## oxygen vacancy in amorphous mixed Ga–Zn oxide, metal ratio Ga:Zn = 1:1, site-averaged value
HSE06 (relaxed in HSE06) + transition-state theory with r2SCAN prefactors results
remark: a learned potential made the glass; not checked against measurements; leaves out hops that are too fast for the theory, which lowers the mean
log10 of the lowest-barrier hop's rate per second (charge +2, the vacancy moves, at 250 °C): 5.1
log10 of the lowest-barrier hop's rate per second (charge +2, the vacancy moves, at 400 °C): 6.8

## molecular O2 interstitial defect in amorphous GaZnO (Ga/Zn = 2/1), void-adjacent site average
r2SCAN + transition-state theory results
remark: a learned potential made the glass; not checked against measurements; it may sooner change its charge at most sites; a lower hop is often missed; one hop doesn't show how mobile it is
log10 of the lowest-barrier hop's rate per second (charge 0, O2 moves to another place, at 100 °C): -7.7
log10 of the lowest-barrier hop's rate per second (charge 0, O2 moves to another place, at 250 °C): -2.2
log10 of the lowest-barrier hop's rate per second (charge 0, O2 moves to another place, at 400 °C): 0.9

## (N2)_i in amorphous In–Ga–Zn–O (In:Ga:Zn = 3:2:1), void-adjacent site average
DD-PBE0 + transition-state theory with r2SCAN prefactors results
remark: a learned potential made the glass; not checked against measurements; a lower hop is often missed; one hop doesn't show how mobile it is
log10 of the lowest-barrier hop's rate per second (charge 0, N2 moves to another place, at 100 °C): -9.5
log10 of the lowest-barrier hop's rate per second (charge 0, N2 moves to another place, at 250 °C): -3.3
log10 of the lowest-barrier hop's rate per second (charge 0, N2 moves to another place, at 400 °C): 0.1

## H_i in a-In-Sn-Zn-O (In:Sn:Zn = 3:1:2), site-averaged value
HSE06 (relaxed in HSE06) + transition-state theory with r2SCAN prefactors results
remark: a learned potential made the glass; not checked against measurements; in r2SCAN it would probably ionise first at some sites; a larger cell would probably lower r2SCAN's barrier at some sites; leaves out hops that are too fast for the theory, which lowers the mean
log10 of the lowest-barrier hop's rate per second (charge -1, H moves among the metals, at 400 °C): 7.2